| compound | space group | case | method | remark | result |
|---|---|---|---|---|---|
| Sc2ZrNi4Si4 | Immm | Ge_{Si} center (9-fold site), 25% Ge | rSCAN | - | D(E) averaged from about 0.4 eV below to about 0.4 eV above EF 0.486 states/eV per atom |
| KRbPt2F12 | R-3m | - | GGA-PBEsol | - | formation energy per atom -1.8 eV/atom |
| MgGeN2 | I-42d | - | PET-OMAD-S (machine-learned potential) | - | Hill-averaged shear modulus GH 76.63 GPa; E_Hill 196.6 GPa; elastic tensor component C11 238.2 GPa; elastic tensor component C12 94.95 GPa; elastic tensor component C13 131.6 GPa; elastic tensor component C33 172.4 GPa |
| InSn5 | - | (010)-oriented film, about 14 Å thick ({110} on the underlying tetragonal axes), with Pb for the outermost Sn | r²SCAN | - | D(E) averaged from about 0.2 eV below to about 0.2 eV above EF 0.457 states/eV per atom |
| Sn5S6 (110) | C2/m | 11.8 Å film | GGA-PBEsol | doubtful: the cells may differ in a second way, such as a distortion that only some of them made, so their differences needn't come from the stated change | E_vac − E_CBM 4.5 eV |
| SiO2 | P6_322 | Re_{Si} center, 1 in 12 | LDA | - | total magnetization of the cell 1 μB; maximum atom-resolved spin moment 0.705 μB |
| VCr3 | P4/mmm | Mo_{V} center, 1 in 8 | r²SCAN | - | unit-cell parameter a 4.058 Å; unit-cell parameter c 2.869 Å; mean distance between the dopant and its 8 nearest neighbours 2.504 Å; relative variation of the volume per atom 0.874 % |
| Sn2HfSiO6 | R3 | neutral Sn interstitial, 40-atom cell | LDA | - | maximum atom-resolved spin moment 0.000 μB |
| FeSi4As2P2 | P1 | - | r²SCAN | - | FeSi4P4–FeSi4As4 mixing energy (P1 endmembers as reference) 16.05 meV/atom |
| SrCa2Ag9 | C2/m | neutral Ca_{Ag} center (site 1 of 3), 36-atom cell | GGA-PBEsol | - | D(E) averaged from about 0.4 eV below to about 0.4 eV above EF 0.450 states/eV per atom |
| Sr3MgP | Pm-3m | Sb_{P} center, 1 in 8 | HSE06 | - | ΔE_sub 1.0 eV |
| Pd2Bi2TeSe | P2_1 | - | r²SCAN | - | mean atomic volume 24 Å³ per atom |
| La4YGa5 | P4/mmm | (110) surface, 7.8 Å film | r2SCAN+SOC | - | D(E) averaged from about 0.2 eV below to about 0.2 eV above EF 1.044 states/eV per atom |
| RbKBi2O4 | C2 | (100) surface, 13.1 Å film | GGA-PBEsol | - | γ_surf 0.4 J/m2 |
| NbRu3Ni2Al4 (010) | Amm2 | 4.2 Å film | r2SCAN+rVV10 | doubtful | D(E) averaged from about 0.2 eV below to about 0.2 eV above EF 0.673 states/eV per atom |
| Ca4MgSe5 | R-3m | neutral V_{Se} center (site 3 of 3), 40-atom cell, from the pure elements | PET-OMAD-S (machine-learned potential) | - | defect formation enthalpy ΔHf 4.2 eV |
| Sc6CoAg2 | Amm2 | neutral V_{Sc} center (site 4 of 4), 27-atom cell | HSE06 | - | D(E) averaged from about 0.4 eV below to about 0.4 eV above EF 0.897 states/eV per atom |
| BaZnO2 | Pnma | (100) surface, 14.9 Å film | HISS+SOC | - | E_vac − E_CBM 1.4 eV |
| TaW3Mo2N6 | P3m1 | - | SevenNet-0 (machine-learned potential) | - | bulk elastic modulus 251 GPa |
| C3NH5Br | - | I_{Br} center in a sheet, 1 in 4 | r2SCAN+D3(BJ)-ATM | doubtful: the cell isn't fully relaxed | ionization potential (IP) 6.8 eV |
| AgInBi | Immm | - | GGA-PBEsol | - | lowest ω_opt(Γ) (< 0 if imaginary) 22.30 cm⁻¹ |
| Ca2Au3Zn4Al | P-4m2 | neutral Al_{Au} center (8-fold site), 30-atom cell, from the pure elements | r²SCAN | doubtful | defect formation enthalpy ΔHf 0.5 eV |
| bridgmanite (MgSiO3) | - | In_{Mg} center, 1 in 8 | r²SCAN | - | ΔE_sub 6.7 eV |
| ScCo2ZnGe2 | P-3m1 | Ni_{Co} center, 1 in 12 | r2SCAN-L | doubtful: it includes the strain energy of another functional's geometry | ΔE_sub -0.3 eV |
| RbKAg2Te2 | P-3m1 | (11-20) surface, 11.8 Å film | HSE12s | - | E_vac − E_CBM 2.8 eV |
| PdNiCu | I4mm | neutral Cu_{Ni} center, 27-atom cell, from the pure elements | r²SCAN | doubtful: it includes the strain energy of another functional's geometry | defect formation enthalpy ΔHf -0.3 eV |
| Ni2SiO4 | Fd-3m | Ca_{Ni} center, 1 in 16 | GGA-PBEsol | - | total magnetization of the cell 30 μB; maximum atom-resolved spin moment 1.578 μB |
| In4Al2P3As3 | Pmm2 | S_{P} center (site 2 of 3), 1 in 6 | r2SCAN+D3(BJ)+SOC | - | calculated widest DOS gap near the Fermi level EF 0.951 eV; calculated ε(lowest unoccupied) − ε(highest occupied) 0.000 eV |
| In5P3Sb2 | C2 | (100) surface, 19.4 Å film | HSE06 | - | ionization potential (IP) 4.6 eV |
| In3Se4 | P-43m | - | LDA | - | D(E) averaged from about 0.4 eV below to about 0.4 eV above EF 0.363 states/eV per atom; Hill-averaged shear modulus GH 5.98 GPa; E_Hill 16.72 GPa; elastic tensor component C11 32.70 GPa; elastic tensor component C12 25.18 GPa; elastic tensor component C44 8.15 GPa |
| CdZnSnSe4 | I-4 | Sb_{Sn} center, 1 in 5 | r2SCAN+D3(BJ)-ATM | - | total magnetization of the cell 0.994 μB; maximum atom-resolved spin moment 0.140 μB |
| BaGa2Ge2 (100) | I4/mmm | 8.9 Å film | HSE12s | - | calculated band gap 0.0 eV |